compound  system  theory  remark  result
gaseous Ge(NMe2)3  name: tris(dimethylamido)germanium  G0W0@ωB97X-D3(BJ)//ωB97X-D3(BJ)  not checked against measurements  ionization energy of occupied level 7, counted from the highest, degenerate levels grouped 12.9 eV; ionization energy of occupied level 8, counted from the highest, degenerate levels grouped 13.7 eV; ionization energy of occupied level 9, counted from the highest, degenerate levels grouped 14.8 eV; ionization energy of occupied level 10, counted from the highest, degenerate levels grouped 15.2 eV; ionization energy of occupied level 11, counted from the highest, degenerate levels grouped 15.8 eV; ionization energy of occupied level 12, counted from the highest, degenerate levels grouped 17.2 eV
gaseous Co(CO)2(NO)(py)  name: dicarbonyl(nitrosyl)(pyridine)cobalt  G0W0@ωB97X-D3(BJ)//ωB97X-D3(BJ)  not checked against measurements; spin-contaminated  ionization energy of occupied level 7, counted from the highest, degenerate levels grouped 11.3 eV; ionization energy of occupied level 8, counted from the highest, degenerate levels grouped 11.3 eV; ionization energy of occupied level 9, counted from the highest, degenerate levels grouped 11.7 eV; ionization energy of occupied level 10, counted from the highest, degenerate levels grouped 12.0 eV; ionization energy of occupied level 11, counted from the highest, degenerate levels grouped 13.8 eV; ionization energy of occupied level 12, counted from the highest, degenerate levels grouped 13.8 eV
gaseous SbF  name: antimony monofluoride  G0W0@ωB97X-D3(BJ)//ωB97X-D3(BJ)  not checked against measurements  ionization energy of occupied level 7, counted from the highest, degenerate levels grouped 18.4 eV; ionization energy of occupied level 8, counted from the highest, degenerate levels grouped 35.4 eV
gaseous GeMe(CF3)  name: methyl(trifluoromethyl)germanium  G0W0@ωB97X-D3(BJ)//ωB97X-D3(BJ)  -  ionization energy of occupied level 7, counted from the highest, degenerate levels grouped 16.1 eV; ionization energy of occupied level 8, counted from the highest, degenerate levels grouped 16.3 eV; ionization energy of occupied level 9, counted from the highest, degenerate levels grouped 19.3 eV; ionization energy of occupied level 10, counted from the highest, degenerate levels grouped 19.5 eV
gaseous ReO2Cl2  name: dichlorodioxorhenium  G0W0@ωB97X-D3(BJ)//ωB97X-D3(BJ)  not checked against measurements  ionization energy of occupied level 7, counted from the highest, degenerate levels grouped 13.3 eV; ionization energy of occupied level 8, counted from the highest, degenerate levels grouped 13.4 eV; ionization energy of occupied level 9, counted from the highest, degenerate levels grouped 14.4 eV; ionization energy of occupied level 10, counted from the highest, degenerate levels grouped 14.8 eV; ionization energy of occupied level 11, counted from the highest, degenerate levels grouped 14.9 eV; ionization energy of occupied level 12, counted from the highest, degenerate levels grouped 15.1 eV
gaseous SeCl(OiPr)  name: chloro(isopropoxo)selenium  G0W0@ωB97X-D3(BJ)//ωB97X-D3(BJ)  -  ionization energy of occupied level 7, counted from the highest, degenerate levels grouped 13.5 eV; ionization energy of occupied level 8, counted from the highest, degenerate levels grouped 14.1 eV; ionization energy of occupied level 9, counted from the highest, degenerate levels grouped 15.5 eV; ionization energy of occupied level 10, counted from the highest, degenerate levels grouped 15.9 eV; ionization energy of occupied level 11, counted from the highest, degenerate levels grouped 16.8 eV; ionization energy of occupied level 12, counted from the highest, degenerate levels grouped 19.5 eV
gaseous HfO(OH)2  name: dihydroxooxohafnium  G0W0@ωB97X-D3(BJ)//ωB97X-D3(BJ)  not checked against measurements  ionization energy of occupied level 7, counted from the highest, degenerate levels grouped 16.8 eV; ionization energy of occupied level 8, counted from the highest, degenerate levels grouped 25.9 eV; ionization energy of occupied level 9, counted from the highest, degenerate levels grouped 30.3 eV
gaseous GeCl3(SMe)  name: trichloro(methanethiolato)germane  G0W0@ωB97X-D3(BJ)//ωB97X-D3(BJ)  -  ionization energy of occupied level 7, counted from the highest, degenerate levels grouped 13.8 eV; ionization energy of occupied level 8, counted from the highest, degenerate levels grouped 14.5 eV; ionization energy of occupied level 9, counted from the highest, degenerate levels grouped 15.8 eV; ionization energy of occupied level 10, counted from the highest, degenerate levels grouped 17.9 eV
gaseous MoCp2F2  name: bis(cyclopentadienyl)difluoromolybdenum  G0W0@ωB97X-D3(BJ)//ωB97X-D3(BJ)  not checked against measurements  ionization energy of occupied level 7, counted from the highest, degenerate levels grouped 12.1 eV; ionization energy of occupied level 8, counted from the highest, degenerate levels grouped 12.1 eV; ionization energy of occupied level 9, counted from the highest, degenerate levels grouped 12.5 eV; ionization energy of occupied level 10, counted from the highest, degenerate levels grouped 12.8 eV; ionization energy of occupied level 11, counted from the highest, degenerate levels grouped 13.1 eV; ionization energy of occupied level 12, counted from the highest, degenerate levels grouped 13.6 eV
gaseous HfCl4(NH3)  name: amminetetrachlorohafnium  G0W0@ωB97X-D3(BJ)//ωB97X-D3(BJ)  not checked against measurements  ionization energy of occupied level 7, counted from the highest, degenerate levels grouped 13.0 eV; ionization energy of occupied level 8, counted from the highest, degenerate levels grouped 13.5 eV; ionization energy of occupied level 9, counted from the highest, degenerate levels grouped 14.8 eV; ionization energy of occupied level 10, counted from the highest, degenerate levels grouped 18.7 eV; ionization energy of occupied level 11, counted from the highest, degenerate levels grouped 24.3 eV; ionization energy of occupied level 12, counted from the highest, degenerate levels grouped 24.7 eV
gaseous BF2(NH3)  name: amminedifluoroboron  G0W0@ωB97X-D3(BJ)//ωB97X-D3(BJ)  not checked against measurements  ionization energy of occupied level 7, counted from the highest, degenerate levels grouped 16.7 eV; ionization energy of occupied level 8, counted from the highest, degenerate levels grouped 17.0 eV; ionization energy of occupied level 9, counted from the highest, degenerate levels grouped 18.9 eV; ionization energy of occupied level 10, counted from the highest, degenerate levels grouped 19.5 eV; ionization energy of occupied level 11, counted from the highest, degenerate levels grouped 30.7 eV; ionization energy of occupied level 12, counted from the highest, degenerate levels grouped 36.3 eV
gaseous TiCl4(OH2)  name: aquatetrachlorotitanium  G0W0@ωB97X-D3(BJ)//ωB97X-D3(BJ)  not checked against measurements  ionization energy of occupied level 7, counted from the highest, degenerate levels grouped 13.2 eV; ionization energy of occupied level 8, counted from the highest, degenerate levels grouped 13.6 eV; ionization energy of occupied level 9, counted from the highest, degenerate levels grouped 14.9 eV; ionization energy of occupied level 10, counted from the highest, degenerate levels grouped 16.9 eV; ionization energy of occupied level 11, counted from the highest, degenerate levels grouped 20.6 eV; ionization energy of occupied level 12, counted from the highest, degenerate levels grouped 24.8 eV
gaseous ZrCl3I  name: trichloroiodozirconium  G0W0@ωB97X-D3(BJ)//ωB97X-D3(BJ)  not checked against measurements  ionization energy of occupied level 7, counted from the highest, degenerate levels grouped 21.1 eV; ionization energy of occupied level 8, counted from the highest, degenerate levels grouped 24.8 eV; ionization energy of occupied level 9, counted from the highest, degenerate levels grouped 38.9 eV
gaseous [TaCl5]2  name: tantalum pentachloride dimer  G0W0@ωB97X-D3(BJ)//ωB97X-D3(BJ)  not checked against measurements  ionization energy of occupied level 7, counted from the highest, degenerate levels grouped 13.8 eV; ionization energy of occupied level 8, counted from the highest, degenerate levels grouped 13.9 eV; ionization energy of occupied level 9, counted from the highest, degenerate levels grouped 14.4 eV; ionization energy of occupied level 10, counted from the highest, degenerate levels grouped 14.4 eV; ionization energy of occupied level 11, counted from the highest, degenerate levels grouped 14.6 eV; ionization energy of occupied level 12, counted from the highest, degenerate levels grouped 15.0 eV
gaseous NHtBu  name: tert-butylaminyl radical  G0W0@ωB97X-D3(BJ)//ωB97X-D3(BJ)  not checked against measurements  ionization energy of occupied level 7, counted from the highest, degenerate levels grouped 14.3 eV; ionization energy of occupied level 8, counted from the highest, degenerate levels grouped 15.5 eV; ionization energy of occupied level 9, counted from the highest, degenerate levels grouped 16.2 eV; ionization energy of occupied level 10, counted from the highest, degenerate levels grouped 18.4 eV; ionization energy of occupied level 11, counted from the highest, degenerate levels grouped 22.6 eV; ionization energy of occupied level 12, counted from the highest, degenerate levels grouped 23.7 eV
gaseous Zn(dmae)  name: (2-dimethylaminoethoxo)zinc  G0W0@ωB97X-D3(BJ)//ωB97X-D3(BJ)  not checked against measurements  ionization energy of occupied level 7, counted from the highest, degenerate levels grouped 12.9 eV; ionization energy of occupied level 8, counted from the highest, degenerate levels grouped 13.1 eV; ionization energy of occupied level 9, counted from the highest, degenerate levels grouped 13.4 eV; ionization energy of occupied level 10, counted from the highest, degenerate levels grouped 14.0 eV; ionization energy of occupied level 11, counted from the highest, degenerate levels grouped 14.5 eV; ionization energy of occupied level 12, counted from the highest, degenerate levels grouped 14.7 eV